First-principles data

Compound & Symmetry & Case & Method & Remark & Result \\
\hline
BaAu2SiS2Se2 & P2_12_12 & - & PBEsol & - & cell volume per atom 25 Å3/atom \\
HfZrTaSe6 & - & 2D slab & HSE06 & - & WF 5.0 eV \\
Ru2CoNi2Al5 & P4/mmm & neutral aluminum on the nickel site (Al(Ni)), 40-atom cell & r2SCAN & doubtful & total magnetic moment per cell 2.337 Bohr magnetons \\
GaBNP & Pmc2_1 & germanium atom occupying a boron lattice site (Ge(B)), 1 in 8 & PBEsol & - & ΔE_sub 1.8 eV \\
Ca2IrNi4Sb3 & C222 & Cu substituting for Ni (site 3 of 3), 1 in 12 & MACE-MPA-0 (machine-learned potential) & - & ΔE_sub 0.2 eV \\
Ba2Mg2ScBi4 & C2/m & (0 0 1) facet, 14.4 Å film & r2SCAN+SOC & doubtful: it includes the strain energy of another functional's geometry & surface formation energy 0.5 J/m^2 \\
TiRu4Ge3 & I4/mmm & (1 0 0) facet, 4.2 Å film & r2SCAN+SOC & - & WF 4.7 eV \\
Co2Pt3Cu & P4/mmm & (1 1 0) facet, 7.6 Å film & PBEsol & - & WF 5.2 eV \\
Al7InB2N4As6 & Pm & - & PBEsol & - & cell volume per atom 16 Å3/atom \\
PoSe3 & Im-3m & silver atom occupying a polonium lattice site (Ag(Po)), 1 in 16 & r2SCAN & doubtful: the k-mesh, or the interpolation on it, may be too coarse & electronic density of states near the Fermi level (within about 0.4 eV) 0.435 states/eV per atom \\
RbTe & P-62m & phosphorus atom occupying a tellurium lattice site (P(Te)) (site 2 of 2), 1 in 18 & PBEsol & doubtful: the cells may differ in a second way, such as a distortion that only some of them made, so their differences needn't come from the stated change & ΔE_sub 1.7 eV \\
Pb2Sn4S3Se3 & P3m1 & neutral S-on-Sn antisite (site 4 of 4), 36-atom cell, from the pure elements & SOGGA & doubtful: it includes the strain energy of another functional's geometry & E_f 1.8 eV \\